When I substituting for Se in W3Se2Te4 (P-6m2) (1 in 8) is calculated with DFT-r2SCAN (remark: doubtful: it includes the strain energy of another functional's geometry), the energy of substitution is 1.8 eV.
We ran DFT-r2SCAN on S_N (6-fold site) in Ba2VN3 (Cmcm) (1/18 substitution) and found that its energy of substitution is 0.6 eV.
When vanadium substituting for As in Cu3AsS4 (P-43m) (1/4 substitution) is calculated with rev-vdW-DF2 (remark: doubtful: it includes the strain energy of another functional's geometry), the energy of substitution is -2.5 eV.
We ran DFT (LDA) on Sc_Ca in Ca4GeP (P4/mmm) (1/16 substitution) (remark: doubtful: it includes the strain energy of another functional's geometry) and found that its energy of substitution is 0.6 eV.
We ran DFT-HSE06 on Ni_Co in Co2In3 (P-3m1) (1/12 substitution) (remark: doubtful: it includes the strain energy of another functional's geometry) and found that its energy of substitution is -2.6 eV.
When W substituting for Co in VCo3 (Pm-3m) (1 in 24) is calculated with DFT-HSE06, the energy of substitution is 0.8 eV.
When Fe_Mn in MnIn2S2Se2 (Cm) (1/4 substitution) is calculated with DFT-r2SCAN (remark: doubtful: it includes the strain energy of another functional's geometry), the energy of substitution is 1.2 eV.
We ran DFT-PBEsol on Sb substituting for Hf (4-fold site) in HfZrS3Te (P2/m) (1 in 4) (remark: doubtful: it includes the strain energy of another functional's geometry) and found that its energy of substitution is 4.2 eV.
We ran DFT-r2SCAN on In substituting for Ta in M'-YTaO4 (P2/c) (1 in 4) and found that its energy of substitution is 9.3 eV.
We ran DFT-PBEsol on Ga substituting for Ge in Y3NiAl3Ge2 (P31m) (1 in 6) and found that its energy of substitution is 0.4 eV.
We ran PET-OMAD-S+D3(BJ) (machine-learned potential) on Si_As (site 6 of 6) in ordered In0.5Ga0.5P0.25As0.75 (Pm) (1/12 substitution) and found that its energy of substitution is 1.2 eV.
We ran BEEF-vdW on Ir substituting for Zr in BaZrO3 (I4/mcm) (1 in 6) (remark: doubtful: it includes the strain energy of another functional's geometry) and found that its energy of substitution is 8.7 eV.
We ran DFT (LDA) on Cd_Ag in Au3Ag2In3 (P63/mcm) (1/8 substitution) (remark: doubtful: it includes the strain energy of another functional's geometry) and found that its energy of substitution is -0.1 eV.
We ran r²SCAN+D3(BJ) on Hg_Ga (site 3 of 4) in Ga4Al3N5P2 (Cm) (1/8 substitution) and found that its energy of substitution is 3.5 eV.
When Sb_Te in ZrNbSe2Te2 (P2/m) (1/8 substitution) is calculated with r²SCAN+D3(BJ)+SOC (remark: doubtful: it includes the strain energy of another functional's geometry), the energy of substitution is 1.1 eV.
We ran DFT-r2SCAN on Cu_Pd (site 1 of 7) in Mo3Pd13 (Amm2) (1/26 substitution) and found that its energy of substitution is 0.3 eV.
When Sn_Ga in In3Ga2AlSb6 (P-4m2) (1/4 substitution) is calculated with r²SCAN+SOC (remark: doubtful: it includes the strain energy of another functional's geometry), the energy of substitution is 0.9 eV.
We ran MACE-MPA-0 (machine-learned potential) on vanadium substituting for Hf in HfNiP (Pnma) (1/8 substitution) and found that its energy of substitution is 1.2 eV.
When As_Te in Na3TeH (P63/mmc) (1/6 substitution) is calculated with DFT-r2SCAN, the energy of substitution is 2.7 eV.
We ran DFT (LDA) on Sn_Ga in chalcopyrite AgGaSe2 (I-42d) (1/8 substitution) (remark: doubtful: it includes the strain energy of another functional's geometry) and found that its energy of substitution is 1.4 eV.
When F_Cl in Rb4AuI2Cl (P2/m) (1/4 substitution) is calculated with SevenNet-l3i5+D3(BJ) (machine-learned potential), the energy of substitution is -0.9 eV.
We ran r²SCAN+rVV10 on As_Co in fluorite-type CoSi2 (Fm-3m) (1/8 substitution) and found that its energy of substitution is 2.7 eV.
We ran BEEF-vdW on Be_Ni in L12 Ni3In (1/24 substitution) (remark: doubtful: it includes the strain energy of another functional's geometry) and found that its energy of substitution is 0.0 eV.
We ran rMS-RPBEl on Li_Pd in pyrite-type PdN2 (1/16 substitution) (remark: doubtful: it includes the strain energy of another functional's geometry) and found that its energy of substitution is -1.9 eV.
We ran MACE-MPA-0+D3(BJ) (machine-learned potential) on Se substituting for O (site 1 of 3) in BiBO3 (P21/c) (1 in 24) and found that its energy of substitution is 4.2 eV.
We ran PET-MAD-S 1.6 (machine-learned potential) on As_Si (site 2 of 5) in Ge6Si5C (Pm) (1/10 substitution) and found that its energy of substitution is 0.1 eV.
We ran DFT-r2SCAN on Rh_Nb in fergusonite YNbO4 (C2/c) (1/4 substitution) and found that its energy of substitution is 9.3 eV.
When Hf substituting for Ti in Ti3AuC (Pm-3m) (1 in 21) is calculated with DFT-PBEsol, the energy of substitution is 0.2 eV.
When As substituting for C in BaNCOI (Pnma) (1 in 8) is calculated with DFT-r2SCAN, the energy of substitution is 3.1 eV.
When Al_Ge (site 1 of 13) in ordered Sn0.5Ge6.5C (Cm) (1/39 substitution) is calculated with DFT-HSE06 (remark: doubtful: it includes the strain energy of another functional's geometry), the energy of substitution is 0.3 eV.
When Ba substituting for Sr in Sr2ScPd7P3 (I-4m2) (1 in 4) is calculated with DFT-r2SCAN, the energy of substitution is 0.5 eV.
We ran DFT-PBEsol on Bi_Nb in NbPt2 (Immm) (1/9 substitution) and found that its energy of substitution is 3.2 eV.